Calculated properties

fluorinated β-Ga₂O₃(010) (terminal F 2.9 nm⁻², bridging F 8.7 nm⁻²), Cl atom (in Cl3Hf; bonded to Hf, and to Ga of the surface) of reacted HfCl4 (split into Cl3Hf (on F and Ga) and Cl (on Ga)), adsorbed at an areal density of 0.73/nm²; HSE06 ΔSCF on r²SCAN+rVV10 geometries (remark: its lab check passed, but had no case like this; the surface is metastable, as it has a lower form; other products may be lower); Cl 2p3/2 binding energy (referenced to the vacuum level of the adsorbate-free surface, calibrated to one measured line) 205.86 eV
amorphous oxide of Ga and Zn in the atomic ratio 2:1, O atom (bonded to 2 Ga and 1 Zn; 3.14 Å from the defect) at an O vacancy holding one H (charge +1; as H on metal; the missing O was bonded to 2 Ga and 1 Zn; nearest metals Ga at 1.6 Å, Zn at 2.4 Å, Ga at 2.4 Å, Ga at 3.1 Å and Ga at 3.1 Å); r²SCAN (remark: not checked against measurements; a learned potential made the glass; without the cell's charged background, about 0.2 eV higher per unit of positive charge; with the core hole its sign may differ); O 1s binding energy shift in the initial-state approximation, relative to the O mean in the pristine film -0.46 eV; initial-state contribution to the O 1s binding energy shift, referenced to the same atom with no defect present 0.18 eV
amorphous oxide of Ga and Zn in the atomic ratio 1:5, Zn atom (bonded to 4 O at 1.89 to 2.11 Å) (the highest in coupling of 3 such), pristine, quenched model 3; r²SCAN (remark: such values missed their lab check; a learned potential made the glass); ⁶⁷Zn quadrupole coupling C_Q (eQV_zz/h) 25.6 MHz; quadrupolar asymmetry parameter η_Q 0.40
alpha-Al2O3 [R-3c], N on O's site next to Si on Al's site, charge +1, spin 1/2, about C1 symmetry, nucleus: O with 1 Si at 1.77 Å and 3 Al at 1.91 to 2.09 Å, 2.7 Å from the atom with the most spin; r²SCAN on HSE06 geometries (remark: in a test radical the isotropic part was over 25% off the all-electron value); ¹⁷O hyperfine coupling (A_xx + A_yy + A_zz)/3 -4.41 MHz; electron–nuclear dipolar coupling constant T for ¹⁷O (A∥ = A_iso + 2T) -3.40 MHz
CH₃NC(CH₂)NCH₃(ads) → CH₃NC(CH₂)NCH₂(ads) + H(ads) on Al/Cu-terminated θ-CuAl₂(101); harmonic transition-state theory on optB88-vdW//rev-vdW-DF2 (remark: the same calculation in rev-vdW-DF2 missed its lab check on barriers); log10(k_1/s⁻¹), forward step, T = 200 °C 2.1; log10(k_1/s⁻¹), forward step, T = 300 °C 4.1; log10(k_1/s⁻¹), forward step, T = 400 °C 5.4; log10 of the reverse rate constant in s⁻¹ at 300 °C, per site at unit coverages 5.0
baddeleyite-type HfO₂, Ca_Hf-N_O, charge +2, spin 1/2, on the O site with 3 Hf at a mean 2.08 Å, about C1 symmetry, nucleus: Hf with 6 O at 2.01 to 2.24 Å, 3.14 Å from the atom with the most spin; PBEsol on HSE06 geometries; Voronoi spin population of the atom 0.012 electrons
Ru2Al3 [I4/mmm], free-standing 0.77 nm diameter [110] nanowire, 15 atoms per repeat, as Al9Ru6, 300 K, current along the wire; PBEsol + non-self-consistent spin-orbit coupling on rescaled r²SCAN geometries (remark: not checked against measurements); ballistic conductance at E − E_F = -0.2 eV 4.96 G₀; ballistic conductance at E − E_F = -0.1 eV 4.90 G₀; ballistic conductance at E − E_F = +0.1 eV 4.17 G₀; ballistic conductance at E − E_F = +0.2 eV 4.06 G₀
bare GaN (101̄0) substrate, O atom (in C5HF6O2; bonded to C, and to Ga of the surface; O-C 1.32 Å, O-surface Ga 1.87 Å) of reacted hexafluoroacetylacetone (enol) (split into C5HF6O2 (on Ga and N) and H (on N)), adsorbed at an areal density of 1.01/nm²; PBEsol ΔSCF on r²SCAN+rVV10 geometries (remark: its lab check passed, but had no case like this; other products may be lower); O 1s binding energy (referenced to the vacuum level of the adsorbate-free surface, calibrated to one measured line) 536.85 eV
additional O atom in a-Ru₅₀Zr₅₀, in one cell, at the highest saddle of the easiest endless path, with nearby atoms Zr 2.07, Zr 2.10, Ru 2.11, Ru 2.13 Å away, without zero-point energy; RPBE on rescaled r²SCAN geometries (remark: not checked against measurements; for H in metallic glasses such barriers are mostly above the measured ones; a learned potential made the glass); E_a per atom for permeation from triplet O₂(g) -2.40 eV; diffusion activation energy 1.71 eV
amorphous In-Ga-Zn oxide (In:Ga:Zn = 3:2:1), In atom (neighbours O at 2.05, 2.10, 2.12, 2.14 and 2.19 Å; nearest metal Ga at 3.09 Å; 3.77 Å from the defect) at an O vacancy holding one H (charge 0; as H on metal; the missing O was bonded to 1 In, 1 Ga and 2 Zn; nearest metals Zn at 1.9 Å, Ga at 1.9 Å, Zn at 2.4 Å, In at 2.4 Å and Ga at 2.6 Å); r²SCAN (remark: not checked against measurements; a learned potential made the glass; this method's Ga and In couplings were 30 to 70% too small in two measured radicals; the isotropic part lacks core polarization; this form is never the stable one in HSE06); Fermi contact term for ¹¹⁵In 36.6 MHz; principal ¹¹⁵In hyperfine coupling constant of least magnitude 34.6 MHz; ¹¹⁵In hyperfine interaction along the principal axis of second-strongest coupling 34.7 MHz; principal value of A(¹¹⁵In) with the largest magnitude 40.6 MHz
F segregant at the N-terminated Cu(111)/WC-type TaN(0001) coincidence interface, on the highest-compression Cu site, 1 solute per 0.66 nm², 4:3 surface-cell ratio, 30° in-plane rotation, TaN under -0.6% and -0.6% strain; r²SCAN (remark: not checked against measurements; an idealized interface, with no sites tried inside the TaN); impurity segregation energy with respect to the substitutional position in bulk Cu (negative = attractive) -0.28 eV
aqueous-phase Si-C oxidation of Si(OH)F₂-CH₂SiH₃ (cluster model of either SiC or SiCO) by H₂SO₅, 3 additional explicit waters, 1 M preassociated etchant, alternative (not the lowest) path, multistep oxidation; PBE0-D3(BJ)/SMD//B3LYP-D4 (remark: this method missed its lab check); ΔG‡ at 25 °C (maximum rise in G from the reactants or any prior minimum) 123.6 kJ mol⁻¹
hydroxylated (1̄11) surface of monoclinic ZrO₂ with 4.5 bridging OH groups per nm², band of the bend of OH bonded to Hf and two Zr (the higher in wavenumber of 2 such; one mode per cell) at the reacting site after the step O-H* + O-HfCl3* → (O)2HfCl2* + HCl (earlier: HfCl4 binds at O-H and loses Cl as HCl), 1.3 nm² surface cell; r²SCAN+rVV10 (remark: such values missed their lab check in r2SCAN+rVV10; the product may have lower forms); wave number (harmonic) 882 1/cm; harmonic wavenumber with deuterium substituted for hydrogen 650 1/cm
β-Si₃N₄, Al_Si-C_Si, net magnetization 2 μB (q = +1), 1 μB (q = 0); HSE (remark: the same atoms are lower as another defect; from an extrapolated curve; such values missed their lab check); Franck–Condon relaxation energy in charge state +1 after a vertical transition from charge state 0 0.77 eV; S (q = +1, from the q = 0 geometry) 13
cubic La₂O₃, Pᵢ; r²SCAN with HSE06 band edges (remark: a lower state may be missing; such peaks were too low in GaN); emission maximum assuming radiative hole capture by a center of charge -1 1.41 eV
splitting of surface-bound SiH₃CH₃ into adsorbed SiH₂CH₃ and one hydrogen adatom on the silicon-terminated (112) face of tetragonal MoSi₂ precovered with 16.9 fluorine atoms per square nanometer, supercell area of 1.24 nm²; r²SCAN+rVV10//rev-vdW-DF2 (remark: not checked against measurements; the surface itself rearranges; the layer rearranges into a higher form than its reference, and a lower one may exist; an adsorbed state may be short-lived; the layer has a lower arrangement that the search missed; may include a further rebuilding of the surface); energy change of the surface reaction, each species adsorbed on its own 0.35 eV
hydroxylated w-ZnO(0001) with a bridging OH coverage of 5.6 nm⁻², surface Zn atom (bonded to 4 O; 1.3 Å below the adsorbate-free surface's top heavy atom; one of 2 alike) beside the adsorbed product of the step OH* + H2S → SH* + H2O, adsorbed at an areal density of 0.92/nm²; r²SCAN ΔSCF on r²SCAN+rVV10 geometries (remark: its lab check passed, but had no case like this; the slab has an unscreened polarization field; the product may have lower forms); Zn 2p3/2 final-state shift vs. the substrate line 0.20 eV
rutile (TiO₂), Tc_Ti, charge state +1, total spin 1, approximate point group C2; HSE; integrated spin density summed over all O sites 0.35 electrons; integrated spin density summed over all Tc sites 1.56 electrons; integrated spin density summed over all Ti sites 0.10 electrons
amorphous oxide of In and Ga in the atomic ratio 1:1, O atom (bonded to 2 In and 1 Ga; 2.53 Å from the defect) at interstitial H (charge +1; as a hydroxyl; nearest metals In at 2.5 Å, Ga at 2.7 Å, In at 2.7 Å, In at 2.8 Å and Ga at 2.9 Å); HSE06 on r²SCAN geometries (remark: such values missed their lab check; a learned potential made the glass); C_Q(¹⁷O) 5.78 MHz
CO adsorbed on Si-terminated NiSi2(111) precovered with 10.4 Si per nm², 1.15 nm² cell; rev-vdW-DF2 (remark: this method missed its lab check on clean surfaces; it binds differently on the clean surface); adsorption energy relative to that on the clean surface (positive = destabilized) 0.05 eV
solid Ta(C5Me5)(C7H7) (C7H7 has SMILES C1=CC=C[CH-]C=C1), molecular crystal, space group Pnma, 4 formula units per primitive cell, an ordered model of a disordered crystal; rev-vdW-DF2 (remark: this method missed its lab check on differences between like compounds; this functional's sublimation energies depend on the pseudopotentials); intramolecular energy change on going from the crystal conformation to the relaxed gas-phase conformation -2.6 kJ mol⁻¹
α-cristobalite SiO₂(101) at a single-silanol coverage of 4.9 groups/nm², etch step (*NH)2(*O)SiF + HF(g) + H2O(g) → (*NH)2SiF2 + *OH + H2O(g) (HF breaking the Si-O back bond, with H2O as the proton's relay; NH in place of two of the site's O neighbours), cell area 1.63 nm²; HSE06-D3(BJ)//r²SCAN+rVV10 with a CCSD(T) cluster correction (remark: r2SCAN+rVV10 missed its lab check on barriers; a lower path may exist); forward barrier from the adsorbed state 1.99 eV; transition-state energy relative to the separated reactants 0.89 eV; energy barrier for the back reaction from the adsorbed product complex 1.56 eV
amorphous mixed oxide of indium, gallium and zinc in the atomic proportions 3:1:2, O atom (neighbours Zn at 2.02 Å (which has 4 O), In at 2.10 Å (5 O), In at 2.17 Å (5 O), Zn at 2.39 Å (5 O)), non-defective cell, melt-quench realization 5, spectrum broadened by 1 eV, photon energies calibrated using the experimental ZnO peak; r²SCAN with half a core hole (remark: such values missed their lab check; a learned potential made the glass); E_onset (O K-edge, σ = 0.25 Mb) 530.77 eV; O K-edge XAS intensity-weighted average energy (IWAE, 528–548 eV) 538.30 eV; X-ray absorption peak energy E_p (O K edge, 1st of 3 peaks) 532.8 eV; O K-edge NEXAFS peak energy (2nd peak out of 3) 535.0 eV; photon energy at the 3rd of 3 O K-edge absorption maxima 542.8 eV
near-interfacial V_O in an amorphous La₂O₃/HfO₂ bilayer, both layers amorphous, z = 1.3 Å into a-HfO₂ (z = 0 at interface 1), bonding neighbors: 3 Hf, 1 La; HISS (remark: one site in one model; a metastable level in HSE06; the glass itself may hold the carrier; the same calculation in HSE06 missed its lab check); 0/-1 CTL referenced to the VBM of amorphous La₂O₃ 4.74 eV
product complex for the gas-phase silylation reaction IrCl₃ + SiHCl₃ → Ir(SiCl₃)Cl₂ + HCl, spin multiplicity 3; ωB97X-D3(BJ); H-Cl bond distance (bond that forms during the reaction) 1.30 angstrom; MBO(H–Cl) for the bond formed during the reaction 0.91
Ru(0001), with a quarter layer of O in hcp hollows (2×2), band of the antisymmetric deformation of CH3 bonded to Si (mixed with the antisymmetric deformation of CH3 bonded to N; umbrella of CH3 bonded to N; 7 modes per cell) at the reacting site after the step SiMe3(NMe2) → SiMe3* + NMe2*, 1.0 nm² cell; r²SCAN+rVV10 (remark: not checked against measurements; the product may have lower forms); IR intensity per cell with the field normal to the surface 6.2 km/mol
formation of Hf(N(CH₃)₂)3* and (Cp)* from Hf(N(CH₃)₂)3(Cp)* on HfN(100) terminated by both Hf and N atoms; harmonic transition-state theory on r²SCAN+rVV10//rev-vdW-DF2 (remark: the same calculation in rev-vdW-DF2 missed its lab check on barriers; a much lower path may exist; only an estimate, as no saddle converged); log10(k_1/s⁻¹), forward step, T = 200 °C 1.2; log10(k_1/s⁻¹), forward step, T = 300 °C 3.5; log10(k_1/s⁻¹), forward step, T = 400 °C 5.2; log10 of the reverse rate constant in s⁻¹ at 300 °C, per site at unit coverages -9.1; log10 γ at 300 °C, γ = reaction probability per gas-surface collision 0.0
adsorbed SiCl₄ on the Ni-terminated δ-phase Ni₂Si(100) slab (lattice parameters b < a < c) with a preadsorbed CO coverage of 5.7 nm⁻², supercell area of 1.05 nm²; r²SCAN+rVV10//rev-vdW-DF2 (remark: the same calculation in rev-vdW-DF2 missed its lab check on clean surfaces); adsorption energy ΔE_ads (exothermic negative) -0.60 eV
monolayer WSe₂ capped with amorphous HfO₂, W atom (bonded to 5 Se at 2.47 to 2.52 Å; 2.9 Å from the defect's centre; 3.0 Å into the monolayer WSe2 from the other interface) at a Se vacancy with added 2 F (charge -1; spin moment 1 μB; 1.3 Å into the monolayer WSe2 from the interface) in a stack; PBEsol ΔSCF on HSE06+D3(BJ) geometries (remark: atoms' shifts narrowly missed their lab check; one small model of the interface; the mean of any spin-split line); W 4f binding energy shift with respect to the same atom without the defect -0.45 eV
reaction Zr(MeCp)2* + H* → Zr(MeCp)* + MeCpH* on Al-terminated D023-ZrAl3(110), MeCpH: 1-methylcyclopentadiene; rev-vdW-DF2 (remark: this method missed its lab check; the saddle is only one stage's, and another may be higher; DFT didn't follow the whole path; an earlier saddle may be higher); barrier height from the separately adsorbed reactants 0.72 eV
zinc-blende GaAs [F-43m], N on As's site next to a vacancy of As, net spin 0 μB at charge +1 and 1 μB at charge 0; r²SCAN + one-dimensional multiphonon theory with HSE06 coupling (remark: one charge is never the lowest (negative U); the carrier changes its orbital on the way; such values missed their lab check badly, and real capture can be far faster); direct multiphonon hole capture cross-section at 300 K, charge state 0 1.2e-14 cm²
Cl-covered Si₀.₅Ge₀.₅(100)(2×1) (two Cl per dimer, one on each atom), one impact of a neutral 15 eV Ar atom, at normal incidence onto a 0 K slab, aimed 0.1 Å from the highest Si, flight line 0.64 Å from Cl (1.9 Å above the top) and 0.10 Å from Si (at the top), depth below the top host atom, heights above it negative; r²SCAN molecular dynamics (remark: one trajectory, not a mean); projectile kinetic energy at 60 fs 1.70 eV; projectile kinetic energy at 98.3 fs 0.27 eV; projectile kinetic energy at 182.3 fs 0.25 eV; projectile kinetic energy at 266.3 fs 0.22 eV; projectile kinetic energy at 350.3 fs 0.23 eV; projectile kinetic energy at 434.3 fs 0.23 eV